First-principles data

compound & symmetry & system & method & remark & ionization energy [eV] & observed \\
\hline
Tl2HSBr & - & (100) film, about 12 Å thick (on the ordered crystal's own axes) & HSE06 & - & 5.27 & - \\
BaHfAs2 (11-20) surface & R-3m & 4.0 Å thick film & HSE06 & - & 4.19 & - \\
CdO (10-11) surface & P6_3/mmc & 8.2 Å thick film & LDA & - & 6.19 & - \\
RaAs2O6 (10-11) surface & P-31m & 7.0 Å thick film & HISS & - & 7.74 & - \\
LaTaO4 (001) surface & I4_1/a & 8.6 Å thick film & vdW-DF2 & - & 7.09 & - \\
BaTiS4 & C2/c & (001) surface, 13.9 Å film & HSE06 & - & 5.80 & - \\
Sr2FeNbO6 & P21/c & (010) surface, 8.3 Å film & HISS & not the ground state & 7.05 & - \\
KGaPo2 (101) surface & I4/mcm & 8.2 Å thick film & PBEsol & - & 4.39 & - \\
RbNaMgO2 & - & thin film exposing the (001) face, thickness t ≈ 9 Å (ordered-cell indices), Cs substitution at the outermost Rb sites & r2SCAN & - & 3.21 & - \\
cubic BaF2 (110) surface & Fm-3m & 6.5 Å thick film & PBEsol+D3 & doubtful: the pseudopotential, basis or grid may have caused an error & 5.81 & - \\
MoTe2 & P-6m2 & nanosheet, 1L & revTPSS & - & 4.99 & MoTe2 (P63/mmc): ionisation energy = 4.9 eV ((0001) face, photoemission) \\
CsAuF6 (11-20) surface & R-3m & 16.1 Å thick film & r2SCAN & - & 9.18 & - \\
BeZn2Te3 (100) surface & Imm2 & 10.4 Å thick film & r2SCAN & - & 5.46 & - \\
Pb4GeTe5 (110) surface & I4 & 14.2 Å thick film & r2SCAN & - & 4.68 & - \\
ScPS4 & P-1 & nanosheet, 2L & rVV10 & - & 6.51 & - \\
Cu2SiSSe2 (100) surface & Cmc2_1 & 17.0 Å thick film & r2SCAN & - & 5.06 & - \\
Ca2SnO4 & Pbam & (100) surface, 5.7 Å film & optB88-vdW & - & 5.21 & - \\
CdGa2SnO6 (001) surface & C2/c & 11.1 Å thick film & PBEsol & - & 6.23 & - \\
K6O2Se (11-20) surface & P-31m & 3.4 Å thick film & HSE06 & - & 2.92 & - \\
Na4InBr5 (110) surface & I4/m & 13.5 Å thick film & LDA & - & 4.83 & - \\
Ca2AsI & R-3m & (11-20) surface, 8.7 Å film & AM05 & - & 3.56 & - \\
Ca2CdO3 & Immm & (001) surface, 10.0 Å film & HISS & - & 4.53 & - \\
RbK4CuSb2 (11-20) surface & R-3m & 11.8 Å thick film & PBEsol & - & 2.55 & - \\
NaC (010) surface & Immm & 16.2 Å thick film & PBEsol & - & 5.20 & - \\